Simulation summary

r2SCAN predicts that tetragonal Cu2Si2Yb [I4/mmm, no. 139] has a formation energy per atom of -0.5 eV atom⁻¹.
r²SCAN+rVV10 predicts that FeNiP4 [P21] has a formation energy per atom of -0.4 eV atom⁻¹.
PBEsol predicts that hexagonal BaCd5 [P6/mmm, no. 191] has a formation energy per atom of -0.3 eV atom⁻¹.
r2SCAN gives monoclinic KLiS3Ti [C2/c, no. 15] a formation energy per atom of -1.6 eV atom⁻¹.
r²SCAN+rVV10 predicts that tetragonal In2NaSe4Tl [I422, no. 97] has a formation energy per atom of -0.8 eV atom⁻¹.
r2SCAN predicts that hexagonal B4BeMo [P-6m2, no. 187] has a formation energy per atom of -0.2 eV atom⁻¹.
r2SCAN gives tetragonal Al4Cu3MgSn [I-4m2, no. 119] a formation energy per atom of -0.2 eV atom⁻¹.
r2SCAN gives CaTiOF4 [P21/c] a formation energy per atom of -3.9 eV atom⁻¹.
r²SCAN+rVV10 predicts that tetragonal Ba4OP2 [I4mm, no. 107] has a formation energy per atom of -1.7 eV atom⁻¹.
r²SCAN+rVV10 gives rhombohedral NaPt2Se3 [R-3m, no. 166] a formation energy per atom of -0.6 eV atom⁻¹.
PBE predicts that monoclinic S2SbTl [C2/c, no. 15] has a formation energy per atom of -0.3 eV atom⁻¹.
r2SCAN predicts that monoclinic O6RhSr2Ta [P21/c, no. 14] has a formation energy per atom of -2.7 eV atom⁻¹.